Simulation summary

formula; symmetry; system; functional; remark; result
AlPS₂Se₂; #16; -; r2SCAN+D3(BJ); doubtful; c-axis lattice parameter 9.683 Å
SScZr; #129; substitutional Mo on the Sc site, 1/8 substitution; r²SCAN; doubtful; "c-axis lattice parameter 9.192 Å; average nearest-neighbor distance at the 5-coordinate dopant site 2.649 Å"
AlAsIn₄Sb₄; #8; -; r²SCAN; -; "c-axis lattice parameter 18.61 Å; ρ 5.325 g/cm³; mean nearest-neighbour (NN) spacing 2.719 Å; average distance between In and its 4 nearest neighbours 2.796 Å"
LiNbO2; P63/mmc; Re substituting for Li, 1 in 8; r²SCAN; doubtful; c-axis lattice parameter 10.45 Å
CuSnO3; R-3; -; r²SCAN; doubtful; c-axis lattice parameter 13.95 Å
Hf₂O₇PbZr; #11; -; r²SCAN; doubtful: two programs disagree under PBEsol; c-axis lattice parameter 11.52 Å
6R-tantalum disulfide; #160; substitutional Pb on the Ta site (site 2 of 2), 1/8 substitution; r2SCAN+rVV10; doubtful; c-axis lattice parameter 36.02 Å
Cu₄Pd₃; #148; substitutional Zn on the Pd site, doped with 16.7% zinc; PBEsol; -; "c-axis lattice parameter 5.203 Å; average nearest-neighbor distance at the 14-coordinate dopant site 2.748 Å; change in average atomic volume -0.602 %"
Al₉Pd₂Sr₃; #71; substitutional Sn on the Al site (4-fold site), doped with 3.7% tin; r²SCAN; -; c-axis lattice parameter 12.85 Å
MgZn2-type Os₂Yb; -; substitutional Lu on the Yb site, 1/12 substitution; r²SCAN; doubtful; c-axis lattice parameter 8.693 Å
O₄Sn₂Ti; #135; substitutional Ag on the Sn site, 1/8 substitution; r²SCAN; -; "c-axis lattice parameter 5.959 Å; average nearest-neighbor distance at the 3-coordinate dopant site 2.464 Å; change in average atomic volume -4.167 %"
F₂O₆P₂Ti; #147; -; r2SCAN+D3(BJ); doubtful; c-axis lattice parameter 6.339 Å
H₄La₂Te; #166; substitutional P on the Te site, doped with 14.3% phosphorus; r²SCAN; doubtful; c-axis lattice parameter 23.85 Å
Hf2O; Pnnm; -; r²SCAN; -; "c-axis lattice parameter 3.159 Å; ρ 13.55 g/cm³; mean nearest-neighbour (NN) spacing 2.260 Å; average distance between Hf and its 3 nearest neighbours 2.268 Å"
silver(II) sulfate (AgSO₄); #82; substitutional Se on the O site, 1/16 substitution; r²SCAN; -; "c-axis lattice parameter 5.249 Å; average distance from the dopant site to its nearest neighbor 2.295 Å; change in average atomic volume 12.43 %"
MgSn4Se5; C2/m; I substituting for Se (site 2 of 3), 1 in 15; r²SCAN; doubtful: the cells may differ in a second way, such as a distortion that only some of them made, so their differences needn't come from the stated change; "c-axis lattice parameter 18.09 Å; average nearest-neighbor distance at the 6-coordinate dopant site 3.308 Å; change in average atomic volume 3.893 %"
hexagonal perovskite Ba₃LaO₉Ru₂; -; substitutional Rh on the Ru site, 1/4 substitution; r²SCAN; doubtful: the cells may be in different spin or electronic states, so their differences needn't come from the stated change; "c-axis lattice parameter 15.09 Å; change in average atomic volume 0.847 %"
Cl₄CuIn; #82; -; r²SCAN; -; c-axis lattice parameter 10.84 Å
minium (red lead); -; substitutional Se on the O site (site 2 of 2), 1/16 substitution; r²SCAN; -; "c-axis lattice parameter 6.723 Å; average nearest-neighbor distance at the 3-coordinate dopant site 2.722 Å; change in average atomic volume 2.290 %"
hexalithium uranate (Li₆UO₆); #166; substitutional Na on the Li site, doped with 16.7% sodium; HSE06; -; "c-axis lattice parameter 7.452 Å; average nearest-neighbor distance at the 4-coordinate dopant site 2.246 Å"
tetragonal perovskite potassium niobate; -; substitutional S on the O site (next to 2 Nb), 1/24 substitution; r²SCAN; -; "c-axis lattice parameter 4.135 Å; average nearest-neighbor distance at the 2-coordinate dopant site 2.335 Å; change in average atomic volume 3.463 %"
S₈TiVZr₂; #164; substitutional Cl on the S site (site 1 of 4), 1/24 substitution; r2SCAN+D3(BJ); -; "c-axis lattice parameter 22.97 Å; average nearest-neighbor distance at the 3-coordinate dopant site 2.637 Å"
Cd₄Hg₂S₃Se₃; #25; substitutional Au on the Cd site (site 4 of 4), 1/8 substitution; r²SCAN; doubtful; c-axis lattice parameter 17.81 Å
zinc oxide (ZnO); #160; substitutional N on the O site (site 3 of 4), doped with 25% nitrogen; r²SCAN; doubtful; "c-axis lattice parameter 31.95 Å; average nearest-neighbor distance at the 4-coordinate dopant site 1.962 Å; change in average atomic volume -0.515 %"